DFT results

Ni2Si [Pnma], Co2Si-type structure, axes b < a < c, in shear on (010) along [001], other stresses relaxed
functional: r²SCAN
length of the most stretched Ni–Ni bond at 17.5% shear strain: 3.234 Å
length of the most stretched Ni–Ni bond at 21% shear strain: 3.374 Å
length of the most stretched Ni–Ni bond at 24.5% shear strain: 3.497 Å